## splitting of surface-bound N2H4 into 2 surface-bound NH2 fragments on the (321) face of molybdenum already carrying 1.2 C6H6 per square nanometer, 1.67 nm² cell
harmonic transition-state theory on optB88-vdW//rev-vdW-DF2 results
remark: the same calculation in rev-vdW-DF2 missed its lab check on clean surfaces' barriers; any barrier to entering the layer is left out; no saddle was found on the path
log10 of the reactive sticking coefficient at 300 °C, neglecting site blocking by the layer: 0.0

## surface reaction SiH3N(CH3)2* → SiH2N(CH3)2* + H* on the (111) face of NiSi with mixed Ni–Si termination and 1.9 preadsorbed OCH(CH3)CH2N(CH3)2 per nm², 1.54 nm² cell, dmap: 1-dimethylamino-2-propoxide
harmonic transition-state theory on r2SCAN+rVV10//rev-vdW-DF2 results
remark: the same calculation in rev-vdW-DF2 missed its lab check on clean surfaces' barriers; the layer has a lower arrangement that the search missed; any barrier to entering the layer is left out; may be too fast, as any rise to the separated fragments isn't counted
log10 of the reactive sticking coefficient at 300 °C, neglecting site blocking by the layer: 0.0

## HfO2 (monoclinic, P21/c) with an overall Y cation-site occupancy of 12.5%, a compensating O-site vacancy fraction of 3.12% and dopants filling in sequence consecutive cation planes parallel to the polar phase's ac plane, stress-free, Hf28Y4O62 cell
LDA results
minimum pseudocubic lattice parameter: 5.103 angstrom
second-longest pseudocubic lattice parameter: 5.160 angstrom
longest edge of the pseudocubic cell: 5.231 angstrom

## the reaction MoN(PF3)* → Mo(PF3)* + N* on Mo/N-terminated β-Mo2N(001)
harmonic transition-state theory on RPBE//rev-vdW-DF2 results
log10 of the reverse reaction rate per site in s⁻¹ at unit coverages and 300 °C: 4.1